DFT results

## orthorhombic Ca1 Ge1 N2 (space group Pna2₁)
HSE06 results
computed least direct gap: 4.24 eV

## tetragonal Co1 Cu1 P2 Sr1 (space group P4/nmm)
r2SCAN results
bulk modulus: 78 GPa

## orthorhombic Cr2 O8 V1 W1 (space group Immm)
r2SCAN+U results
formation energy: -2.35 eV/atom

## SrLaCoFeO6 (space group P21/m)
r2SCAN+U results
net magnetic moment: 0.60 μB/atom